DFT results

2H-MoS2 (P63/mmc) with I on 2.08% of the S sites (7.7×10²⁰ cm⁻³), bulk layered crystal, periodic array of neutral dopants, at the undoped r2SCAN+rVV10 lattice, no spin-orbit coupling / LAK on r2SCAN+rVV10 geometries (remark: not checked against measurements; its carriers are neither clearly free nor bound) / projection of the CBM state onto I: 2.1 % / conduction band edge spin splitting (minority minus majority): 0.055 eV